{"formula": "chlorine at the (21-31) twin interface in hexagonal close-packed ruthenium", "case": "dopant on Ru site, 1.07 dopant atoms/nm²", "xc": "r2SCAN meta-GGA", "nearest-neighbour Cl–Ru spacing (minimum) [Å]": 2.36, "Bader partial charge on the Cl solute [e]": -0.50, "expansion normal to the boundary relative to the clean boundary [Å]": 0.05}